r2SCAN0 gives Ga2PSb in P-4m2, No. 115 (with the lattice vectors of Ga2PAs) a calculated minimum direct energy gap of 1.828 eV.